First-principles data

Crystal  Symmetry  Method  Bulk modulus B$_0$ [GPa]
Ba$_2$SrPbSe$_4$  #10  DFT (LDA)  49